DFT results

Zr-doped Σ3 (112)[1-10] symmetric tilt grain boundary in bcc Mo, one solute atom per 0.73 nm² / r2SCAN meta-GGA (remark: only its sign was checked against measurements) / Rice-Wang change in work of separation per solute atom, solute at its most stable site on either fracture surface (negative if embrittling): -0.96 eV / change in the Griffith work of interfacial separation due to the solute (most stable site on either fracture surface): -0.21 J/m2